1. gallium zinc oxide (amorphous, 5 Ga per 1 Zn), O atom (bonded to 2 Ga and 1 Zn; 3.71 Å from the defect) at interstitial H (charge +1; as a hydroxyl; nearest metals Ga at 2.3 Å, Zn at 2.3 Å, Ga at 2.7 Å, Ga at 3.0 Å and Ga at 3.6 Å): LAK on r2SCAN geometries (remark: such values missed their lab check; a learned potential made the glass) NQCC C_Q for ¹⁷O 4.18 MHz
2. a shorted capacitor of polar (Pca21) Hf0.5Zr0.5O2 (001) on Ti-ended TiN(111) and under Ir(111), 8 cation planes thick, ordered alloy, rock-salt TiN and fcc Ir strained to fit the film, abrupt single-domain model, polarization counted from cubic fluorite, polarized away from the top interface: r2SCAN+rVV10 (remark: not checked against measurements; the top electrode is strained by up to 6.9%; the film became distorted at an interface) out-of-plane polarization at the film center normalized to the bulk value 65 %
3. In located at the Σ7 (0001) twist grain boundary of hcp Ru, 1 solute atom per 1.33 nm²: PBEsol (remark: the same calculation in r2SCAN missed its lab check) solute segregation energy to the lowest-energy site from a substitutional site in bulk Ru (negative if bound) -0.84 eV
4. 4H-SiC (P63mc), Sc on Si's site next to interstitial O, 4H polytype, charge +1, spin 1, on the quasi-cubic site of Si, about C1 symmetry, nucleus: Sc with 1 O at 2.03 Å and 5 C at 2.08 to 2.63 Å, part of the defect, 2.48 Å from the atom with the most spin: PBEsol on HSE06 geometries (remark: the ground state is unsure) net spin within the atom's Voronoi cell 0.169 electrons
5. dissociation of adsorbed CCCHO into adsorbed CHCC and O on Rh(100): harmonic transition-state theory on rev-vdW-DF2 (remark: this method missed its lab check on barriers) log10 of the forward rate coefficient in s⁻¹ at 200 °C 0.2, log10 of the forward rate coefficient in s⁻¹ at 300 °C 2.5, log10 of the forward rate coefficient in s⁻¹ at 400 °C 4.1, log₁₀(k_−1/s⁻¹), reverse step, per site with θ = 1 for each reacting adsorbate, T = 300 °C 5.2
6. α-cristobalite SiO2(101) surface with 4.9 single silanol groups/nm², reaction O-H* + TiCp(OMe)3 → O-Ti(C5H5)(OMe)2* + MeOH (first ligand exchange), cell area 1.63 nm²: r2SCAN+rVV10 slab HOMO energy vs. vacuum before reaction -8.31 eV, lowest unoccupied energy level of the starting slab with respect to vacuum -1.60 eV, μz(TS) − μz(initial surface) per cell with z pointing out of the surface 0.78 e Å, q_Hirshfeld(reacting H) at the TS 0.09 e
7. cubic Y2O3 (Ia-3), Hf on Y's site next to N on O's site, charge +1, spin 1/2, on the Y site with 6 O at a mean 2.28 Å, about C1 symmetry, nucleus: Hf with 5 O at 2.10 to 2.18 Å and 1 N at 2.14 Å, part of the defect, 2.14 Å from the atom with the most spin: DD-PBE0 on HSE06 geometries net spin within the atom's Voronoi cell -0.016 electrons
8. Hf/N-terminated HfN(100) with adsorbed HfH(NH2)Cl2: rev-vdW-DF2 d_Hf–H of the adsorbed species 1.97 angstrom, d_Hf–N of the adsorbed species 2.18 angstrom, d_N–H of the adsorbed species 1.02 angstrom